DFT results

| Crystal | Symmetry | System | Functional | Result |
|---|---|---|---|---|
| In6AlSb7 | P1 | neutral In vacancy (site 2 of 6), 28-atom cell | GGA-PBEsol | average outward displacement of the defect's nearest neighbors -0.476 Å; maximum host-atom displacement 0.627 Å |
| (1 1 0) tetragonal ordered Ge0.75Si0.25 surface | I-42d | 4.0 Å film, hydrogen-capped | GGA-PBEsol | valence band maximum below the vacuum level 4.91 eV |
| (11-20) trigonal sodium lithium zinc telluride NaLiZnTe2 surface | P3m1 | 6.6 Å film | PET-MAD-S 1.6 (machine-learned potential) | surface energy γ 0.34 J/m2 |
| LiOH | P4/nmm | neutral Li interstitial, 48-atom cell | r2SCAN+D4 | calculated largest eigenvalue gap in the neighborhood of the Fermi level 4.928 eV; calculated energy of the lowest unoccupied state relative to the highest occupied state 0.000 eV |
| monoclinic ordered Hf0.5Zr0.5SnS4 | P2/m | neutral interstitial Cu atom (Cu(i)), 24-atom cell | r2SCAN+D3(BJ) | calculated energy of the lowest unoccupied state relative to the highest occupied state 0.000 eV |
| Mg2HgZn3S6 | Cm | - | GW (G0W0@HSE06) | calculated largest eigenvalue gap in the neighborhood of the Fermi level 3.235 eV; calculated energy of the lowest unoccupied state relative to the highest occupied state 3.235 eV |
| orthorhombic Pd-Cu-Zn compound PdCu5Zn6 | Cmmm | neutral Zn vacancy defect (Vac(Zn)) (next to 6 Cu, 2 Pd and 4 Zn), 36-atom cell, from the pure elements | r²SCAN | formation energy E_f 1.24 eV |
| V6WGe | Pm-3 | neutral Ge-on-V antisite, 32-atom cell | HSE | electronic density of states near the Fermi level (within about 0.4 eV) 0.620 states/eV per atom |
| RbKC2 | Pnma | (010) surface, 8.6 Å film | LDA | valence band maximum below the vacuum level 3.85 eV |
| orthorhombic As1 Si2 Zr5 | Fmmm | - | GGA-PBEsol | electronic density of states near the Fermi level (within about 0.4 eV) 0.796 states/eV per atom |
| monoclinic Ir-Sn compound IrSn4 | C2/m | neutral interstitial H atom (H(i)), 30-atom cell | vdW-DF2 | electronic density of states near the Fermi level (within about 0.4 eV) 0.387 states/eV per atom |
| trigonal Al1 In5 N3 P3 | P3m1 | - | HSE | electronic density of states near the Fermi level (within about 0.4 eV) 0.041 states/eV per atom |